DFT results

Q: What does transition-state theory on rev-vdW-DF2//r2SCAN+rVV10 give for the reaction Hf(NO3)4 → Hf(NO3)3* + NO3* at a full inhibitor layer of acetic acid (bound by AcOH + OH* → C2H3O2* + H2O; 6.7 per nm²), less one molecule per cell, on amorphous HfO<sub>2</sub> surface with an OH density of 6.7 nm⁻² (1.19 nm² supercell, gas pressure 10 Pa) (remark: not checked against measurements; an unconfirmed saddle; one patch of a glass that a learned potential made; with estimated vibrations)?
A: The base-10 logarithm of the unimolecular rate constant from the adsorbed state in s⁻¹ at 250 °C is -6.7.